Calculated properties

[r2SCAN+rVV10//rev-vdW-DF2] CHNH* dissociation to HCN* + H* at the (101̄5) surface of ruthenium (remark: the same calculation in rev-vdW-DF2 missed its lab check): activation barrier from the adsorbed reactant = 1.07 eV
[optB88-vdW//rev-vdW-DF2] AlF₃* dissociation to AlF₂* + F* at the (110) surface of molybdenum (remark: the same calculation in rev-vdW-DF2 missed its lab check): activation barrier from the adsorbed reactant = 0.53 eV, energy of the transition state relative to the gas-phase reactant = -1.45 eV